Mg14BeAl [P4/mmm] by DFT-r2SCAN → density 1.85 g/cm³, energy above competing phases 93 meV/atom, cohesive energy 1.87 eV/atom, states at Fermi level 0.37 per eV per atom
monoclinic V5S8 [P2/m, monoclinic] by DFT-r2SCAN → density 3.51 g/cm³, energy above competing phases 47 meV/atom, cohesive energy 4.77 eV/atom, states at Fermi level 0.38 per eV per atom; vs measured: V5S8 (C2/m): density = 3.9 g/cm³ (single crystal, F2/m setting, measured density)
tetragonal Rb2PtSnSe4 [I4/mcm, tetragonal] by r2SCAN+rVV10 → density 5.73 g/cm³, energy above competing phases 29 meV/atom, cohesive energy 3.64 eV/atom
CsSi27Sb3 [Cmmm] by DFT-r2SCAN → density 2.93 g/cm³, energy above competing phases 15 meV/atom, cohesive energy 4.36 eV/atom
ZnB6N6 [Pmm2] by DFT-r2SCAN → density 2.46 g/cm³, energy above competing phases 69 meV/atom, cohesive energy 6.38 eV/atom, states at Fermi level 0.06 per eV per atom
monoclinic CaCdP2S6 [C2, monoclinic] by r2SCAN+rVV10 → density 2.94 g/cm³, energy above competing phases 38 meV/atom, cohesive energy 3.76 eV/atom
cubic La3In2Al3O12 [Ia-3d, cubic] by DFT-r2SCAN → density 5.79 g/cm³, cohesive energy 6.21 eV/atom
tetragonal SrBiO2Cl [I4mm, tetragonal] by r2SCAN+rVV10 → density 6.20 g/cm³, cohesive energy 4.56 eV/atom
rhombohedral VMoReN3 [R-3m, rhombohedral] by DFT-r2SCAN → density 10.68 g/cm³, cohesive energy 6.02 eV/atom, states at Fermi level 0.30 per eV per atom
rhombohedral KZrAsSe [R3m, rhombohedral] by DFT-r2SCAN → density 4.49 g/cm³, cohesive energy 4.31 eV/atom
trigonal Li3AlB6C6 [P-31m, trigonal] by r2SCAN+rVV10 → density 2.37 g/cm³, energy above competing phases 41 meV/atom, cohesive energy 6.06 eV/atom
W3B [Cmcm] by DFT-r2SCAN → density 17.59 g/cm³, energy above competing phases 77 meV/atom, cohesive energy 7.65 eV/atom, states at Fermi level 0.49 per eV per atom
monoclinic Ti2V4C5 [C2/m, monoclinic] by DFT-r2SCAN → density 5.35 g/cm³, energy above competing phases 3 meV/atom, cohesive energy 6.78 eV/atom, states at Fermi level 0.36 per eV per atom
orthorhombic Cs3Li2CuTe3 [Cmme, orthorhombic] by r2SCAN+rVV10 → density 4.48 g/cm³, energy above competing phases 59 meV/atom, cohesive energy 2.95 eV/atom
orthorhombic YTeCl [Pnma, orthorhombic] by DFT-r2SCAN → density 4.53 g/cm³, energy above competing phases 71 meV/atom, cohesive energy 4.60 eV/atom
Co4NiPt4 [Cmcm] by DFT-r2SCAN → density 15.11 g/cm³, energy above competing phases 74 meV/atom, cohesive energy 5.20 eV/atom, states at Fermi level 0.76 per eV per atom